Computed values

formula  method  remark  d<sub>NN</sub>(W) at the step foot [Å]  net Bader charge at the bottom of the step [e]  size of the Hirshfeld local spin moment at the step foot [Bohr magnetons]
Bi adatom at a close-packed W(110) step  r2SCAN+rVV10  the slab's magnetism may be an artefact  2.92  -0.21  0.00